First-principles data

## Ca<sub>2</sub>ZnAl<sub>3</sub> (space group R-3m, #166)
r2SCAN+SOC results
V/N: 20.7 Å³ per atom

## BeGePAs (space group I2<sub>1</sub>2<sub>1</sub>2<sub>1</sub>, #24)
GGA-PBEsol results
remark: without LO-TO splitting
highest phonon wavenumber at q = 0 (without LO–TO splitting): 583 cm⁻¹